Computed values

Crystal; Space group; Case; Method; Remark; Result
triclinic C2H6N10S2; P-1; +0.5% biaxial strain in the (001) plane; r²SCAN+D3(BJ); -; "energy relative to the unstrained cell 0.071 meV/atom; mean in-plane stress, positive in tension 0.233 GPa"
monoclinic NbW2Se6; Cm; -; r²SCAN+rVV10; -; volume 21.0 Å³ per atom
monoclinic SrPb2SnTe3S; Pm; -; PBEsol; doubtful; hole mass (harmonic mean over directions) 0.121 m_e
trigonal In5GaN3As3; P3m1; at 10 GPa; MACE-MPA-0 (machine-learned potential); -; volume 16.1 Å³ per atom